First-principles data

## LiHTe (space group Pmc2₁)
DFT-PBEsol results
remark: without LO-TO splitting
highest zone-center phonon: 2033 cm-1

## TiNb₂Mo₃ (space group Cmmm), +1.5% biaxial strain in the (010) plane
DFT-PBEsol results
density of states within about 0.2 eV of the Fermi level: 0.993 states/eV per atom
energy relative to the unstrained cell: 4.277 meV/atom
mean in-plane stress, positive in tension: 3.268 GPa

## ZrPtAu7 (space group Imm2)
DFT-PBEsol results
density of states within about 0.2 eV of the Fermi level: 0.554 states/eV per atom
shear modulus (Hill average): 22.31 GPa
Young's modulus (Hill average): 64.18 GPa
Poisson's ratio (Hill average): 0.439
longitudinal speed of sound in a polycrystal: 3.376 km/s
transverse speed of sound in a polycrystal: 1.117 km/s

## LuScC₃N₆ (space group Cm)
DFT (r2SCAN) results
mean distance from the Lu site to its 7 nearest neighbours: 2.362 Å